When a sheet of ZrTi<sub>3</sub>Se<sub>8</sub> is calculated with hybrid DFT (HSE06), the calculated gap between filled and empty levels is 0.398 eV.

We ran MS-PBEl on a neutral Se-site vacancy (site 1 of 6) in trigonal SnGeSSe<sub>3</sub> [P3m1, No. 156] (relative to the pure elements, supercell of 36 atoms) (remark: doubtful: it includes the strain energy of another functional's geometry) and found that its formation energy is 1.05 eV.